Q: What does r2SCAN with semicore states give for a Ga atom (bonded to 5 O at 1.85 to 2.15 Å) in amorphous mixed oxide of indium, gallium and zinc in the atomic proportions 1:2:1 (defect-free, quenched sample 7) (remark: such values missed their lab check; a learned potential made the glass)?
A: The quadrupole interaction constant C_Q of the ⁷¹Ga nucleus is -25.2 MHz.

Task: estimate the LAK on r2SCAN geometries result for SnO2 (P42/mnm) with P on 2.08% of the Sn sites (5.7×10²⁰ cm⁻³) (periodic array of neutral dopants, at the undoped r2SCAN lattice, no spin-orbit coupling) (remark: not checked against measurements).
Answer: ΔE_VBM (doped minus undoped, host cores aligned) 0.048 eV, unfolded spectral weight of the valence band maximum 91 %, VBM weight on P 0.0 %, energy shift of the bottom of the conduction band on doping, with the cores of the host atoms lined up -0.132 eV, spectral weight PKm(k) of the conduction band edge state 97 % and P contribution to the conduction band minimum 1.6 %

Q: What does r2SCAN give for the Cd_Ga–F_N pair in hexagonal GaN (charge -1)?
A: The net atomic charge from Bader analysis for one Ga atom 2.2 Å from the center of the defect is 1.49 e, the net atomic charge from Bader analysis for one Ga atom 2.4 Å from the center of the defect is 0.88 e, the net atomic charge from Bader analysis for one Ga atom 2.5 Å from the center of the defect is 1.67 e, the net atomic charge from Bader analysis for one N atom 2.6 Å from the center of the defect is -1.58 e, the net atomic charge from Bader analysis for one N atom 2.9 Å from the center of the defect is -1.61 e and the ⟨q_Bader⟩ over 2 N atoms at 3.0 Å from the defect centre is -1.58 e.

Q: What does HSE06 on r2SCAN geometries give for an O atom (of a hydroxyl; neighbours Ga at 1.87 Å (which has 4 O), Ga at 1.88 Å (4 O); H at 1.089 Å; 1.09 Å from the defect) at interstitial H (charge -1; as a hydroxyl; nearest metals Ga at 2.4 Å, Ga at 2.4 Å, Ga at 2.5 Å, Ga at 2.7 Å and In at 2.9 Å) in non-crystalline In-Ga oxide of metal composition In:Ga = 1:2 (remark: such values missed their lab check; a learned potential made the glass; metals trap two of the electrons, and in HSE06 such forms are almost never as stable as charge +1; includes a lasting rearrangement of the glass)?
A: The electric quadrupole coupling constant C_Q of the O-17 nucleus is 5.61 MHz and the electric-field-gradient (EFG) asymmetry η is 0.17.